Q: What does DFT (r2SCAN) give for CuAu-ordered In$_{0.5}$Al$_{0.5}$As (#115) (remark: the doped crystal may be unstable)?
A: The r2SCAN electron-phonon coupling constant λ at a doping of 0.1 electrons per atom is 0.59, the logarithmic average phonon frequency ω$_{log}$ at a doping of 0.1 electrons per atom in r2SCAN is 11.1 meV, the anisotropic T$_c$ at a doping of 0.1 electrons per atom (r2SCAN) is 2.6 K and the T$_c$ at 0.1 e/atom electron doping (r2SCAN) is 2.3 K.

Q: What does DFT (r2SCAN) give for CaAgBi (#186)?
A: The r2SCAN electron-phonon coupling constant λ at a doping of 0.1 electrons per atom is 0.64, the logarithmic average phonon frequency ω$_{log}$ at a doping of 0.1 electrons per atom in r2SCAN is 5.5 meV, the anisotropic T$_c$ at a doping of 0.1 electrons per atom (r2SCAN) is 1.7 K and the T$_c$ at 0.1 e/atom electron doping (r2SCAN) is 1.6 K.

Task: estimate the DFT (r2SCAN) result for alpha-PbO2 (Pbcn).
Answer: r2SCAN electron-phonon coupling constant λ at a doping of 0.1 electrons per atom 0.42, logarithmic average phonon frequency ω$_{log}$ at a doping of 0.1 electrons per atom in r2SCAN 32.8 meV, anisotropic T$_c$ at a doping of 0.1 electrons per atom (r2SCAN) 1.8 K and T$_c$ at 0.1 e/atom electron doping (r2SCAN) 1.7 K

Task: estimate the DFT (r2SCAN) result for SrZrN$_2$ (#166).
Answer: r2SCAN electron-phonon coupling constant λ at a doping of 0.1 electrons per atom 0.33, logarithmic average phonon frequency ω$_{log}$ at a doping of 0.1 electrons per atom in r2SCAN 34.9 meV, anisotropic T$_c$ at a doping of 0.1 electrons per atom (r2SCAN) 0.4 K and T$_c$ at 0.1 e/atom electron doping (r2SCAN) 0.4 K

Q: What does DFT (r2SCAN) give for Cd8Te7Se (F-43m)?
A: The r2SCAN electron-phonon coupling constant λ at a doping of 0.1 electrons per atom is 0.72, the logarithmic average phonon frequency ω$_{log}$ at a doping of 0.1 electrons per atom in r2SCAN is 3.5 meV, the anisotropic T$_c$ at a doping of 0.1 electrons per atom (r2SCAN) is 1.5 K and the T$_c$ at 0.1 e/atom electron doping (r2SCAN) is 1.3 K.

Q: What does DFT (r2SCAN) give for germanium monotelluride (#62)?
A: The r2SCAN electron-phonon coupling constant λ at a doping of 0.1 electrons per atom is 0.64, the logarithmic average phonon frequency ω$_{log}$ at a doping of 0.1 electrons per atom in r2SCAN is 8.1 meV, the anisotropic T$_c$ at a doping of 0.1 electrons per atom (r2SCAN) is 2.3 K and the T$_c$ at 0.1 e/atom electron doping (r2SCAN) is 2.3 K.
In experiments on GeTe (R3m), the superconducting temperature is 0.3 K (1.5e+21 carriers per cm³, p-type, Ge-deficient).